DFT results

Within r2SCAN+rVV10, tetragonal Ag2Se4W (space group I-42m, no. 121) is found to have a hole mass (harmonic mean over directions) of 0.689 m_e.
Within PBEsol, the (11-20) surface of Ni2AgIn2 (space group P3m1) (4.3 Å film) is found to have a surface energy of 1.12 J/m2.
Within PET-MAD-S 1.6+D3(BJ) (machine-learned potential), tetragonal AlCuSTe (space group P-4, no. 81) is found to have a volume of 22.2 Å³/atom.
NbW2Mo5 (space group I4/mmm) was studied in TM, where its density of states within about 0.4 eV of the Fermi level equals 0.490 states/eV per atom.
tetragonal NbTa4W (space group P4/mmm, no. 123) was studied in r2SCAN, where its volume equals 17.7 Å³/atom.
Within HSE06, orthorhombic Ag2HgSnTe4 (space group Fmm2, no. 42) is found to have a calculated band gap of 0.27 eV.
Within HSE06, a Fe dopant on a Rh site (Fe_Rh) in cubic Cu4RhTa (space group F-43m, no. 216) (1 in 4) (remark: doubtful: it includes the strain energy of another functional's geometry) is found to have a substitution energy of 2.02 eV.
Within r2SCAN, monoclinic AlMo4W (space group C2/m, no. 12) is found to have a mean distance from Mo to its 8 nearest neighbours of 2.709 Å.